Simulation summary

formula & symmetry & case & method & nearest-neighbour distance d$_{NN}$ of Ti (neighbour: Ga), charge +2 [Å] & nearest-neighbour distance d$_{NN}$ of Ti (neighbour: Ga), charge +1 [Å] \\
\hline
ordered Ga$_{0.5}$Al$_{0.5}$Sb & P$\bar{4}$m2 & interstitial titanium atom, an ordered alloy & r²SCAN+rVV10 & 2.75 & 2.71 \\